First-principles data

Sc2Al3SiGe (space group P-1), P-1 order with 0% unlike pairs
functional: PBEsol
electronic DOS in a window of about ±0.4 eV centered on the Fermi energy: 0.306 states/eV per atom
energy relative to the Cm ordering: -1.046 meV per atom

Zr$_2$Pt$_3$S$_3$Se$_7$ (space group P3m1)
functional: rev-vdW-DF2
electronic DOS in a window of about ±0.4 eV centered on the Fermi energy: 0.210 states/eV per atom